| crystal | symmetry | method | remark | DOS within ~0.2 eV of EF [states/eV per atom] | Fermi velocity averaged over the Fermi surface [10⁵ m/s] |
|---|---|---|---|---|---|
| Sc-V-Zn compound Sc₂VZn | P4/mmm | r2SCAN | not the ground state; doubtful | 1.036 | 2.596 |